Within harmonic transition-state theory on r2SCAN+rVV10//rev-vdW-DF2, AlH3(N(CH3)3)* → AlH3* + N(CH3)3* on Ir(111) precovered with 6.8 Cl per nm² (supercell area of 1.03 nm²) (remark: the same calculation in rev-vdW-DF2 missed its lab check on clean surfaces' barriers; only an estimate, as no saddle converged; may be too fast, as any rise to the separated fragments isn't counted) is found to have a log10 of the reactive sticking coefficient at 300 °C, neglecting site blocking by the layer of 0.0.
the reaction Si2H6* → SiH3SiH2* + H* on Mo(110) precovered with 6.2 I per nm² (1.12 nm² cell) was studied in harmonic transition-state theory on rev-vdW-DF2 (remark: this method missed its lab check on clean surfaces' barriers; any barrier to entering the layer is left out; the saddle is mainly another motion than the bond's breaking; may be too fast, as any rise to the separated fragments isn't counted; a reactant or product has no intact minimum), where its log10 of the reactive sticking coefficient at 300 °C, neglecting site blocking by the layer equals -2.2.
the reaction HI* → H* + I* on Si-terminated tetragonal WSi2(112) precovered with 4.8 Cl per nm² (1.24 nm² cell) was studied in harmonic transition-state theory on RPBE//rev-vdW-DF2 (remark: any barrier to entering the layer is left out), where its log10 of the reactive sticking coefficient at 300 °C, neglecting site blocking by the layer equals -11.0.
Within harmonic transition-state theory on r2SCAN+rVV10//rev-vdW-DF2, dissociation of adsorbed MoO2Cl2 into MoO2Cl* and Cl* on Si-terminated MoSi2(112) (tetragonal phase) bearing 6.5 CH3 per nm² (supercell area of 1.24 nm²) (remark: the same calculation in rev-vdW-DF2 missed its lab check on clean surfaces' barriers; the layer has a lower arrangement that the search missed; the surface itself rearranges; the layer rearranges into a higher form than its reference, and a lower one may exist; may include a further rebuilding of the surface; may be too fast, as any rise to the separated fragments isn't counted) is found to have a log10 of the reactive sticking coefficient at 300 °C, neglecting site blocking by the layer of 0.0.
H transfer to the surface (Si3H8* → SiH3SiH2SiH2* + H*) on the Si-terminated NbSi2(10-12) slab with a preadsorbed Br layer of 6.5 atoms nm⁻² (supercell area of 1.53 nm²) was studied in harmonic transition-state theory on r2SCAN+rVV10//rev-vdW-DF2 (remark: the same calculation in rev-vdW-DF2 missed its lab check on clean surfaces' barriers; the surface itself rearranges; the layer rearranges into a higher form than its reference, and a lower one may exist; the barrier may be far too high, as the top wasn't joined to the reactant; getting through the layer probably has a higher barrier; no saddle, as the path falls straight to the products), where its log10 of the reactive sticking coefficient at 300 °C, neglecting site blocking by the layer equals -5.7.
cleavage of SiHCl3* into SiCl3* and H* on CoSi(100) with Co/Si termination and 1.9 preadsorbed EtCp per nm² (supercell area of 1.56 nm²) was studied in harmonic transition-state theory on rev-vdW-DF2 (remark: this method missed its lab check on clean surfaces' barriers; any barrier to entering the layer is left out; may be too fast, as any rise to the separated fragments isn't counted), where its log10 of the reactive sticking coefficient at 300 °C, neglecting site blocking by the layer equals -2.2.
the reaction HCHO* → CH2* + O* on Rh(111) precovered with 1.9 acac per nm² (1.57 nm² cell, acac: acetylacetonate) was studied in harmonic transition-state theory on RPBE//rev-vdW-DF2 (remark: any barrier to entering the layer is left out), where its log10 of the reactive sticking coefficient at 300 °C, neglecting site blocking by the layer equals -12.5.
Within harmonic transition-state theory on optB88-vdW//rev-vdW-DF2, HCOOH* → CHOH* + O* on Cp-precovered Ru(0001) (1.3 Cp/nm²) (supercell area of 1.59 nm²) (remark: the same calculation in rev-vdW-DF2 missed its lab check on clean surfaces' barriers; any barrier to entering the layer is left out) is found to have a log10 of the reactive sticking coefficient at 300 °C, neglecting site blocking by the layer of -4.1.
the reaction Al(CH3CH(CH2)CH3)3* → Al(CH3CH(CH2)CH3)2* + CH3CH(CH2)CH3* on Al/Ni-terminated NiAl(110) precovered with 1.2 iPr-dad per nm² (1.64 nm² cell, iPr-dad: 1,4-diisopropyl-1,4-diazabutadiene) was studied in harmonic transition-state theory on optB88-vdW//rev-vdW-DF2 (remark: the same calculation in rev-vdW-DF2 missed its lab check on clean surfaces' barriers; any barrier to entering the layer is left out; may be too fast, as any rise to the separated fragments isn't counted), where its log10 of the reactive sticking coefficient at 300 °C, neglecting site blocking by the layer equals -0.4.
the reaction Ti(N(CH3)2)2Cl2* → Ti(N(CH3)2)2Cl* + Cl* on Al-terminated γ-TiAl(110) precovered with 5.8 C2H5 per nm² (1.37 nm² cell) was studied in harmonic transition-state theory on r2SCAN+rVV10//rev-vdW-DF2 (remark: the same calculation in rev-vdW-DF2 missed its lab check on clean surfaces' barriers; the barrier may be too high, as the path starts above the reactants' lowest state; the surface itself rearranges; the energy of spin polarization is rev-vdW-DF2's; the program warned about an electronic state; the layer rearranges into a higher form than its reference, and a lower one may exist; may include a further rebuilding of the surface; the slab's lower magnetic state isn't used; may be too fast, as any rise to the separated fragments isn't counted), where its log10 of the reactive sticking coefficient at 300 °C, neglecting site blocking by the layer equals -11.2.
the dissociation of adsorbed SiH3Cl into adsorbed SiH2Cl and H on Ni/Si-terminated NiSi(111) with 6.9 preadsorbed Cl atoms per nm² (supercell area of 1.16 nm²) was studied in harmonic transition-state theory on optB88-vdW//rev-vdW-DF2 (remark: the same calculation in rev-vdW-DF2 missed its lab check on clean surfaces' barriers; any barrier to entering the layer is left out), where its log10 of the reactive sticking coefficient at 300 °C, neglecting site blocking by the layer equals -6.5.